DFT results

formula, case, theory, remark, quadrupole coupling C_Q of ¹⁷O [MHz]
"a-InGaZnO4 (low density, 4.75 g/cc)", "O atom (bonded to 1 Ga and 2 Zn at 1.80 to 2.01 Å), defect-free quenched configuration #6", r2SCAN with semicore states, such values missed their lab check; a learned potential made the glass, 4.03